DFT results

| Formula | Symmetry | Functional | Result |
|---|---|---|---|
| C10H10AuN2Te8 | P-1 | rVV10 | Hill shear modulus 5.48 GPa; VRH Young's modulus 14.43 GPa; Poisson's ratio (Hill) 0.317 |
| Sc2MnNi | P4/mmm | PET-OMat-S (machine-learned potential) | Hill shear modulus 41.04 GPa; VRH Young's modulus 104.7 GPa; elastic tensor component C11 123.0 GPa; elastic tensor component C12 49.52 GPa; elastic tensor component C13 61.60 GPa; elastic tensor component C33 109.4 GPa |